First-principles data

1. perovskite cell of 8 SrTiO$_3$ units with 4 of its strontium atoms replaced by barium, one quasi-random cell, (111) film at 0% biaxial strain, space group Cc, pseudocubic axes a ≤ b ≤ c, single domain at 0 K and fixed strain: r2SCAN+rVV10 with PBEsol's Born charges and ε∞ (remark: this method missed its lab check; for one orientation of the dopants; seems to include a switch that may be irreversible; the cell is polar, so this may be a frozen ferroelectric's response; r2SCAN+rVV10 missed a lab check of how strain shifts anatase's soft mode; omits the quantum motion that keeps real SrTiO3 non-polar) field-induced polarization perpendicular to the film at 1 MV/cm, for the softer field polarity 45.19 μC/cm², capacitive energy density at 1 MV/cm (E ⊥ film plane, softer bias direction) 3.70 J/cm³